First-principles data

At the DFT-PBEsol level, Hf2TiNbN4 [R3m] shows a heat of formation of -1.70 eV/atom.
According to MACE-MPA-0 (machine-learned potential), Bi4YIn3O12 [P1] has a heat of formation of -1.78 eV/atom.